First-principles data

When α-elemental tantalum is calculated with PBE, the near-Fermi-level density of states (DOS, window half-width ≈ 0.2 eV) is 1.351 states/eV per atom and the Fermi velocity averaged over the Fermi surface is 5.874 10⁵ m/s.
We ran WC on a (100)-oriented slab of As$_2$CaPd$_2$ (about 9 Å thick (on the ordered crystal's own axes)) (remark: doubtful) and found that its near-Fermi-level density of states (DOS, window half-width ≈ 0.2 eV) is 0.439 states/eV per atom.
When neutral Cu at an interstitial site ($\mathrm{Cu_{i}}$) in Al$_4$SSe$_3$ [P3m1, #156] (32-atom cell) is calculated with PBE+D3 (remark: doubtful), the net μ$_{spin}$ per cell is 0.333 μB and the largest atomic spin magnetic moment is 0.039 μB.
When GeSi$_4$Sn [Imm2, #44] is calculated with PBE, the conduction-band effective mass is 0.25 m₀.